DFT results

Crystal & Symmetry & Case & Theory & Result \\
\hline
tetragonal Ca-Cu-Bi compound CaCuBi$_2$ & P4/nmm, no. 129 & - & r²SCAN+rVV10 & interband ε2 (0.5 eV) 106; interband ε2 (0.75 eV) 58; interband ε2 (1 eV) 26; interband ε2 (1.25 eV) 12; interband ε2 (1.5 eV) 5.9; interband ε2 (2 eV) 3.8 \\
tetragonal Ba-Pt-Ga compound BaPt$_4$Ga$_4$ & P4$_2$/nmc, no. 137 & - & r²SCAN & states at Fermi level with spin-orbit coupling 0.36 per eV per atom \\
monoclinic BaGeSe$_3$ & C2/m, no. 12 & - & r²SCAN+rVV10 & mean Bader charge (Ba) 1.51 e; mean Bader charge (Ge) 1.04 e; mean Bader charge (Se) -0.85 e \\
Li2CdO2 & P-3m1 & - & r²SCAN & mean Bader basin volume (Li) 2.9 Å³; mean Bader basin volume (Cd) 14.2 Å³; mean Bader basin volume (O) 15.3 Å³ \\
orthorhombic La-Ni-Zn compound LaNiZn$_2$ & Cmcm, no. 63 & - & r²SCAN & colour CIELAB (L*) 80; colour CIELAB (a*) -2; colour CIELAB (b*) -1; colour CIELAB (C*) 2 \\
tetragonal Ba-Ir-Zn-Sn compound Ba$_2$Ir$_3$ZnSn$_4$ & P$\bar{4}$m2, no. 115 & - & r²SCAN & absorption of a small sphere in water (400 to 700 nm) 27 μm²/μm³; absorption of a small sphere in water (700 to 1350 nm) 6.3 μm²/μm³ \\
triclinic Mn-Ni-Ir compound MnNi$_6$Ir$_2$ & P$\bar{1}$, no. 2 & 193Ir Mössbauer parameters & r²SCAN & isomer shift against Ir metal (Ir) 0.97 mm/s \\
rhombohedral Sr$_2$BiIrO$_6$ (strontium bismuth iridium oxide) & R$\bar{3}$, no. 148 & - & r²SCAN & formation energy -1.89 eV per atom \\
MgBrCl & C2/m & - & r²SCAN+rVV10 & formation energy -1.97 eV per atom \\
LaVF5 & C2/c & - & r²SCAN+U & energy above hull 103 meV/atom; density 4.01 g/cm³ \\
Ba7Ca2Mn3V2O20 & R-3m & - & r²SCAN+U & electrons per atom (filled shells, Ba 5p) 5.9; band centre from the valence band top (filled shells, Ba 5p) -11.11 eV; electrons per atom (filled shells, Mn 3d) 4.8; band centre from the valence band top (filled shells, Mn 3d) -3.46 eV; electrons per atom (filled shells, V 3d) 3.0; band centre from the valence band top (filled shells, V 3d) -4.51 eV \\
orthorhombic Ca$_3$SiAs$_4$ & Pnma, no. 62 & - & r²SCAN & volume 24.2 Å³ per atom \\